{"compound": "CoCp2 adsorbed on Si0.5Ge0.5(100)-(2×1), with one Cl on each dimer atom", "system": "coverage 0.82 per nm², intact", "method": "rev-vdW-DF2//r²SCAN+rVV10", "remark": "not checked against measurements; the gap nearly closes, so it's sensitive to the cell and method; one random arrangement of the alloy", "E_ads (negative for stable adsorption) [eV]": -1.01}
{"compound": "Al/Co-terminated CoAl(110) with adsorbed Al(CH3)2F", "method": "RPBE//rev-vdW-DF2", "remark": "the same calculation in rev-vdW-DF2 missed its lab check; some starts fell apart, so it may be short-lived", "adsorption energy (negative values indicate binding) [eV]": -0.47, "ΔE_form (ref. Al(s), CH4(g), HF(g), H2(g)) [eV]": -0.43}
{"compound": "HfCl4 adsorbed on hydroxylated β-Ga2O3(010), with 5.8 terminal OH and 5.8 bridging OH per nm²", "system": "coverage 0.73 per nm², intact", "method": "RPBE-D3//r²SCAN+rVV10", "remark": "not checked against measurements", "E_ads (negative for stable adsorption) [eV]": -1.99}
{"compound": "Al/Sc-terminated Al3Sc(111) with adsorbed Al(C2H5)3", "method": "optB88-vdW//rev-vdW-DF2", "remark": "the same calculation in rev-vdW-DF2 missed its lab check", "adsorption energy (negative values indicate binding) [eV]": -1.49, "formation energy with Al(s), CH4(g) and H2(g) as reference states [eV]": 2.71}
{"compound": "hexafluoroacetylacetone (enol) adsorbed on 4H-SiC(0001), with one OH on each top Si atom", "system": "coverage 1.02 per nm², intact", "method": "ωB97M-V//r²SCAN+rVV10", "remark": "not checked against measurements; an idealized termination", "E_ads (negative for stable adsorption) [eV]": -0.72}
{"compound": "SiH3(NMe2) adsorbed on bare anatase TiO2(101)", "system": "coverage 0.86 per nm², intact", "method": "r²SCAN+rVV10", "remark": "not checked against measurements", "E_ads (negative for stable adsorption) [eV]": -1.17}
{"compound": "MoO2Cl2 adsorbed on bare bixbyite In2O3(111)", "system": "coverage 0.56 per nm², intact", "method": "r²SCAN+rVV10", "remark": "not checked against measurements; at best metastable, as a reacted form is lower in r2SCAN+rVV10", "E_ads (negative for stable adsorption) [eV]": -1.99}
{"compound": "atomic Cl adsorbed on Si(111), with one CH3 on each top Si atom", "system": "coverage 0.87 per nm²", "method": "RPBE-D3//r²SCAN+rVV10", "remark": "not checked against measurements; the gap nearly closes, so it's sensitive to the cell and method", "E_ads (negative for stable adsorption) [eV]": -1.15, "E_ads (vs. ½ Cl2) [eV]": 0.14}